Calculations on the exchange reaction MoO₂(CH₃)Br(g) + Al(CH₃)₃(g) → MoO₂(CH₃)₂(g) + Al(CH₃)₂Br(g) with transition-state theory with Eckart tunneling on ωB97M-V//ωB97X-D3(BJ) (remark: not checked against measurements; a lower saddle may exist; overstated, as the saddle lies below the reactants) yield a log10 of the reaction probability per collision (100 °C, high-pressure limit) of -0.8, a log10 of the reaction probability per collision (200 °C, high-pressure limit) of -2.1, a log10 of the reaction probability per collision (300 °C, high-pressure limit) of -2.9 and a log10 of the reaction probability per collision (400 °C, high-pressure limit) of -3.4.
Calculations on the gas-phase abstraction pathway from RuCl₂(CO)₃ + CH₃ to RuCl(CO)₃ + CH₃Cl with transition-state theory with Eckart tunneling on ωB97M-V//ωB97X-D3(BJ) (ωB97X-V for some structures) (remark: not checked against measurements) yield a log10 of the reaction probability per collision (100 °C, high-pressure limit) of -6.3, a log10 of the reaction probability per collision (200 °C, high-pressure limit) of -5.9, a log10 of the reaction probability per collision (300 °C, high-pressure limit) of -5.6 and a log10 of the reaction probability per collision (400 °C, high-pressure limit) of -5.4.